Simulation summary

Ti6V2CN3 (Cm) / DFT-r2SCAN / DOS within ~0.4 eV of E$_{F}$: 0.619 states/eV per atom
rhombohedral WMoO$_{3}$ (R3c) / DFT-HSE06 / calculated band gap E$_{g}$: 0.00 eV
GeBiTe3 (P-31m) / DFT (LDA) (remark: doubtful: the gap is so narrow that the bands may be inverted) / hole effective mass (harmonic mean over directions): 0.201 m₀
orthorhombic Zn$_{3}$AuSr$_{2}$ (Imm2) / DFT-PBEsol / mean atomic volume: 24.0 A^3/atom
orthorhombic VWTa$_{2}$S$_{8}$ (Pmm2), substitutional Te on the S site (next to 1 Ta and 2 V), substitution level 1/16 / vdW-DF-cx / DOS within ~0.4 eV of E$_{F}$: 0.497 states/eV per atom / spin polarization near the Fermi level: -5.71 % / net magnetic moment of the simulation cell (spin only): 2.401 μB / maximum site-projected spin moment: 0.788 μB
trigonal CrSCl (P3m1), free-standing 2D crystal, 1L nanosheet / DFT (LDA) (remark: doubtful) / E$_{vac}$ − E$_{CBM}$: 5.29 eV
hexagonal Sn$_{2}$Al$_{3}$CoSc$_{3}$ (10$\bar{1}$0) surface (P$\bar{6}$2m), 12.0 Å thick layer / DFT-PBEsol / γ$_{surf}$: 1.19 J/m2
tetragonal NiPd$_{2}$CoFe$_{4}$ (P4/mmm), neutral vacancy on the Fe sublattice, 32-atom supercell / DFT-PBEsol / DOS within ~0.4 eV of E$_{F}$: 0.972 states/eV per atom / spin polarization near the Fermi level: -46.88 % / net magnetic moment of the simulation cell (spin only): 52.45 μB / maximum site-projected spin moment: 2.869 μB
hexagonal TaTi$_{5}$ (10$\bar{1}$0) surface (P$\bar{6}$2m), 8.7 Å thick layer / DFT-PBEsol (remark: doubtful: the cells may differ in a second way, such as a distortion that only some of them made, so their differences needn't come from the stated change) / DOS within ~0.2 eV of E$_{F}$: 1.702 states/eV per atom
triclinic Al$_{8}$As$_{5}$Sb$_{3}$ (P1), substitutional Te on the Sb site (site 3 of 3), substitution level 1/6 / DFT-r2SCAN / calculated width of the largest electronic gap close to E$_{F}$: 1.418 eV / calculated gap between the highest occupied and lowest unoccupied levels: 0.000 eV
VAu3 (P63/mmc), (0001) surface, 4.6 Å film / DFT-r2SCAN (remark: not the ground state) / net magnetization: 0.81 μB per atom
K2Mg2AsSb (P4mm) / DFT-PBEsol / Voigt–Reuss–Hill shear modulus: 17.15 GPa / VRH Young's modulus: 42.20 GPa / second-order elastic constant C$_{11}$: 61.70 GPa / second-order elastic constant C$_{12}$: 7.80 GPa / second-order elastic constant C$_{13}$: 14.74 GPa / second-order elastic constant C$_{33}$: 39.31 GPa
orthorhombic B$_{5}$P$_{2}$AsSb$_{2}$ (010) surface (Imm2), 3.4 Å thick layer / DFT-HSE06 / calculated band gap E$_{g}$: 1.58 eV
orthorhombic InTi$_{3}$O (Cmcm) / MACE-MPA-0 (machine-learned potential) / ΔE$_{f}$: -1.18 eV atom⁻¹
rhombohedral CrCdF$_{6}$ (R$\bar{3}$) / DFT (LDA) / maximum site-projected spin moment: 1.998 μB
monoclinic LaAs$_{2}$ (001) surface (P2$_{1}$/c), 5.1 Å thick layer / HISS+SOC / IP: 3.64 eV
rhombohedral ZnCd$_{4}$O$_{5}$ (11$\bar{2}$0) surface (R3m), 5.2 Å thick layer / DFT-PBEsol / IP: 5.63 eV
tetragonal Ni$_{4}$Co$_{3}$Fe$_{8}$Mn (P4mm) / PET-OMat-S (machine-learned potential) / Voigt–Reuss–Hill shear modulus: 67.92 GPa / VRH Young's modulus: 174.2 GPa / second-order elastic constant C$_{11}$: 263.4 GPa / second-order elastic constant C$_{12}$: 16.12 GPa / second-order elastic constant C$_{13}$: 110.8 GPa / second-order elastic constant C$_{33}$: 204.6 GPa
tetragonal AuNi$_{2}$Pt$_{3}$ (110) surface (P4/mmm), 3.9 Å thick layer / DFT (LDA) / work function: 5.75 eV
Ba2GeNAs (P21/m), neutral As vacancy, 40-atom cell, from the pure elements / N12 (remark: doubtful: it includes the strain energy of another functional's geometry) / formation enthalpy: 1.91 eV
trigonal AlPdLu (P31m), substitutional Ni on the Pd site (6-fold site), substitution level 1/9 / r²SCAN+rVV10 / DOS within ~0.4 eV of E$_{F}$: 0.590 states/eV per atom
rhombohedral Rb$_{4}$CsI$_{5}$ (11$\bar{2}$0) surface (R$\bar{3}$m), 5.2 Å thick layer / SG4 / E$_{vac}$ − E$_{CBM}$: 1.51 eV
tetragonal Zn$_{2}$GeO$_{4}$ (I4$_{1}$/amd), substitutional Bi on the Ge site, substitution level 1/4 / r²SCAN+D3(BJ) / calculated gap between the highest occupied and lowest unoccupied levels: 0.000 eV
Ca2Au3Zn4Al (C222), Cd substituting for Zn (site 1 of 3), 1 in 12 / DFT-PBEsol / a-axis length: 5.783 angstrom / unit-cell parameter b: 5.800 angstrom / lattice parameter c: 11.54 angstrom / average of the 8 shortest interatomic distances from the doping site: 2.822 angstrom / per-atom volume change ΔV/V$_{0}$: 1.242 %
monoclinic BiAlCa$_{2}$O$_{6}$ (P2$_{1}$/c) / DFT-HSE06 / ΔE$_{f}$: -2.30 eV atom⁻¹
hexagonal CoWGe (10$\bar{1}$0) surface (P$\bar{6}$2m), 10.4 Å thick layer / DFT-HSE06 (remark: doubtful: the cells may differ in a second way, such as a distortion that only some of them made, so their differences needn't come from the stated change) / net magnetization: 0.51 μB per atom
orthorhombic PtCs$_{2}$Cl$_{2}$Br$_{2}$ (Pmm2) / DFT-r2SCAN / ΔE$_{f}$: -1.54 eV atom⁻¹
monoclinic InLuBa$_{2}$O$_{5}$ (Cm) / SevenNet-l3i5+D3(BJ) (machine-learned potential) / mean atomic volume: 17.6 A^3/atom
BaAg2VS4 (I222), neutral Ag vacancy, 32-atom cell / DFT-HSE06 / net magnetic moment of the simulation cell (spin only): 3.25 μB / maximum site-projected spin moment: 0.951 μB
rhombohedral HfMgAs$_{2}$ (11$\bar{2}$0) surface (R3m), 5.7 Å thick layer / BEEF-vdW / work function: 4.69 eV
triclinic In$_{2}$SbAsS$_{6}$Se$_{2}$ (P1) / DFT-HSE06 / mean separation ⟨d⟩ between antimony and its 4 closest neighbors: 2.377 angstrom
trigonal AlHgCsF$_{6}$ (P312) / r²SCAN+D3(BJ)-ATM / calculated width of the largest electronic gap close to E$_{F}$: 3.904 eV / calculated gap between the highest occupied and lowest unoccupied levels: 3.904 eV